Calculated properties

r²SCAN predicts that a Ta substitutional on Nb (Ta$_{Nb}$) in Nb$_{2}$Pt$_{9}$Au (space group P4/mmm, No. 123) (1 in 8) has an a-axis lattice constant of 3.983 Å, a lattice parameter c of 11.89 Å, an average distance from the impurity site to the 12 nearest atoms of 2.787 Å and a volume change per atom of -0.015 %.
GGA-PBEsol gives YCu4Ga (space group Cmmm) an a-axis lattice constant of 5.004 Å, a b lattice parameter of 8.629 Å and a lattice parameter c of 4.089 Å.
r²SCAN gives Cd substituting for Zn (site 2 of 3) in Y2AgZn4Al3 (space group C222) (1 in 12) an a-axis lattice constant of 5.887 Å, a b lattice parameter of 5.910 Å, a lattice parameter c of 10.82 Å, an average distance from the impurity site to the 4 nearest atoms of 2.638 Å and a volume change per atom of 1.374 %.
HSE predicts that Rb$_{6}$Zn$_{3}$PTe$_{5}$ (space group P1, No. 1) (middle pair) has an a-axis lattice constant of 8.940 Å, a b lattice parameter of 8.923 Å, a lattice parameter c of 15.87 Å and a closest separation of the P atom pair of 4.294 Å.
r²SCAN gives In3Ga3As4Sb2 (space group Pmm2) an a-axis lattice constant of 4.264 Å, a b lattice parameter of 4.267 Å and a lattice parameter c of 18.21 Å.
r²SCAN predicts that a Sb substitutional on Si (Sb$_{Si}$) in Sn$_{2}$Ge$_{5}$Si (space group Pmm2, No. 25) (1 in 4) has an a-axis lattice constant of 4.192 Å, a b lattice parameter of 4.198 Å, a lattice parameter c of 11.84 Å, an average distance from the impurity site to the 4 nearest atoms of 2.758 Å and a volume change per atom of 2.679 %.
r²SCAN gives a Ga substitutional on Si (Ga$_{Si}$) (site 1 of 6) in SnGe$_{3}$Si$_{6}$ (space group Imm2, No. 44) (1 in 18) an a-axis lattice constant of 3.976 Å, a b lattice parameter of 3.953 Å, a lattice parameter c of 28.30 Å, an average distance from the impurity site to the 4 nearest atoms of 2.416 Å and a volume change per atom of 0.478 %.
r²SCAN predicts that MoAlO4 (space group Cmmm) has an a-axis lattice constant of 6.324 Å, a b lattice parameter of 6.609 Å, a lattice parameter c of 2.830 Å, a ρ$_{calc}$ of 5.248 g/cc, an average nearest-neighbor distance ⟨d$_{NN}$⟩ of 1.893 Å and an average bond length from Mo to its 6 closest atoms of 1.969 Å.
r²SCAN predicts that a Cd substitutional on Zn (Cd$_{Zn}$) in wurtzite-stannite CZTS (1 in 4) has an a-axis lattice constant of 7.667 Å, a b lattice parameter of 6.644 Å, a lattice parameter c of 6.337 Å, an average distance from the impurity site to the 4 nearest atoms of 2.525 Å and a volume change per atom of 1.748 %.
r²SCAN predicts that KNa$_{2}$PO$_{3}$S (space group Cm, No. 8) has an a-axis lattice constant of 7.672 Å, a b lattice parameter of 7.903 Å and a lattice parameter c of 5.482 Å.
r²SCAN gives Au4AgSn (space group C2/m) an a-axis lattice constant of 5.129 Å, a b lattice parameter of 8.935 Å, a lattice parameter c of 5.073 Å, a ρ$_{calc}$ of 15.27 g/cc, an average nearest-neighbor distance ⟨d$_{NN}$⟩ of 2.939 Å and an average bond length from Sn to its 12 closest atoms of 2.965 Å.
r²SCAN gives a P substitutional on S (P$_{S}$) in FrAg$_{3}$S$_{2}$ (space group P-3m1, No. 164) (1 in 12) an a-axis lattice constant of 5.902 Å, a lattice parameter c of 6.479 Å, an average distance from the impurity site to the 3 nearest atoms of 2.391 Å and a volume change per atom of 0.574 %.
r²SCAN gives Zr2Co2Al (space group Immm) an a-axis lattice constant of 4.028 Å, a b lattice parameter of 5.231 Å, a lattice parameter c of 7.517 Å, a ρ$_{calc}$ of 6.863 g/cc, an average nearest-neighbor distance ⟨d$_{NN}$⟩ of 2.513 Å and a minimum nearest-neighbour distance of 2.421 Å.
r²SCAN+rVV10 gives Mo3VSeTe7 (space group P3m1) an a-axis lattice constant of 3.524 Å and a lattice parameter c of 27.97 Å.
r²SCAN gives a Se substitutional on S (Se$_{S}$) (4-fold site) in Ir$_{3}$S$_{8}$ (space group R-3, No. 148) (1 in 24) an a-axis lattice constant of 8.036 Å, a lattice parameter c of 9.948 Å, an average distance from the impurity site to the 4 nearest atoms of 2.420 Å and a volume change per atom of 1.036 %.
r²SCAN gives Zn substituting for Pd (next to 2 Mo and 10 Pd) in MoPd7 (space group Fmmm) (1 in 28) an a-axis lattice constant of 5.517 Å, a b lattice parameter of 5.518 Å, a lattice parameter c of 15.62 Å, an average distance from the impurity site to the 12 nearest atoms of 2.745 Å and a volume change per atom of -0.230 %.
r²SCAN predicts that Sc$_{5}$Zn$_{4}$Al (space group P4/mmm, No. 123) has an a-axis lattice constant of 3.333 Å, a lattice parameter c of 16.77 Å, a ρ$_{calc}$ of 4.576 g/cc, an average nearest-neighbor distance ⟨d$_{NN}$⟩ of 2.884 Å and a minimum nearest-neighbour distance of 2.875 Å.
r²SCAN predicts that a Ni substitutional on Ge (Ni$_{Ge}$) in A15 Mo$_{3}$Ge (space group Pm-3n, No. 223) (25% Ni) has an a-axis lattice constant of 4.916 Å, an average distance from the impurity site to the 12 nearest atoms of 2.723 Å and a volume change per atom of -1.005 %.
GGA-PBEsol predicts that a Ga substitutional on Si (Ga$_{Si}$) in Fe$_{5}$B$_{2}$Si (space group Fmmm, No. 69) (1 in 4) has an a-axis lattice constant of 7.719 Å, a b lattice parameter of 7.720 Å, a lattice parameter c of 10.13 Å, an average distance from the impurity site to the 10 nearest atoms of 2.415 Å and a volume change per atom of 1.033 %.
r²SCAN gives a Nb substitutional on Cu (Nb$_{Cu}$) in cubic copper nitride (1 in 24) an a-axis lattice constant of 3.781 Å, an average distance from the impurity site to the 2 nearest atoms of 2.035 Å and a volume change per atom of -0.712 %.
r²SCAN gives an Au substitutional on Hg (Au$_{Hg}$) (site 3 of 3) in Cd$_{2}$Hg$_{3}$Zn$_{2}$Te$_{7}$ (space group P1, No. 1) (1 in 6) an a-axis lattice constant of 4.483 Å, a b lattice parameter of 10.23 Å, a lattice parameter c of 11.11 Å, an average distance from the impurity site to the 4 nearest atoms of 2.728 Å and a volume change per atom of -1.318 %.
r²SCAN gives Ga$_{7}$P$_{2}$As$_{5}$ (space group I-4m2, No. 119) an a-axis lattice constant of 3.963 Å and a lattice parameter c of 39.22 Å.
r²SCAN predicts that VNi2Ga (space group P63/mmc) has an a-axis lattice constant of 3.947 Å and a lattice parameter c of 7.325 Å.
r²SCAN+D3(BJ) gives Cl substituting for Se (site 4 of 6) in Pt5Se6Te4 (space group P3m1) (1 in 18) an a-axis lattice constant of 3.874 Å, a lattice parameter c of 25.67 Å, an average distance from the impurity site to the 3 nearest atoms of 2.653 Å and a volume change per atom of 0.274 %.
r²SCAN predicts that a Mg substitutional on In (Mg$_{In}$) (site 3 of 3) in InAlP$_{2}$ (space group Pm, No. 6) (1 in 6) has an a-axis lattice constant of 7.028 Å, a b lattice parameter of 3.949 Å, a lattice parameter c of 9.871 Å, an average distance from the impurity site to the 4 nearest atoms of 2.509 Å and a volume change per atom of -0.515 %.
HSE06+D3 gives Ga$_{2}$TeS (space group C2/m, No. 12) an a-axis lattice constant of 17.01 Å, a b lattice parameter of 3.850 Å, a lattice parameter c of 6.609 Å, a ρ$_{calc}$ of 4.599 g/cc, an average nearest-neighbor distance ⟨d$_{NN}$⟩ of 2.422 Å and a β (conventional cell) of 93.56 deg.
r²SCAN gives a Re substitutional on Mn (Re$_{Mn}$) (next to 12 Ni) in Mn$_{2}$FeCo$_{2}$Ni$_{7}$ (space group P4mm, No. 99) (1 in 8) an a-axis lattice constant of 3.518 Å, a lattice parameter c of 10.82 Å, an average distance from the impurity site to the 12 nearest atoms of 2.501 Å and a volume change per atom of 0.348 %.
r²SCAN predicts that LaTa$_{2}$Ru$_{3}$ (space group P4/mmm, No. 123) has an a-axis lattice constant of 3.154 Å and a lattice parameter c of 10.81 Å.
r²SCAN gives a Na substitutional on In (Na$_{In}$) in roquesite (copper indium sulfide) (1 in 10) an a-axis lattice constant of 5.524 Å, a lattice parameter c of 11.16 Å, an average distance from the impurity site to the 4 nearest atoms of 2.632 Å and a volume change per atom of 0.362 %.
r²SCAN predicts that WMo$_{3}$Ru$_{4}$ (space group P-6m2, No. 187) has an a-axis lattice constant of 2.756 Å, a lattice parameter c of 17.73 Å, a ρ$_{calc}$ of 12.47 g/cc, an average nearest-neighbor distance ⟨d$_{NN}$⟩ of 2.724 Å and a minimum nearest-neighbour distance of 2.719 Å.
r²SCAN gives an In substitutional on Zn (In$_{Zn}$) in Cd$_{3}$ZnSe$_{4}$ (space group P-43m, No. 215) (1 in 4) an a-axis lattice constant of 6.075 Å, an average distance from the impurity site to the 4 nearest atoms of 2.667 Å and a volume change per atom of 2.646 %.
r²SCAN predicts that Nb substituting for Sn in alpha-Sn (space group Fd-3m) (12.5% Nb) has an a-axis lattice constant of 6.529 Å, an average distance from the impurity site to the 4 nearest atoms of 2.753 Å and a volume change per atom of -1.713 %.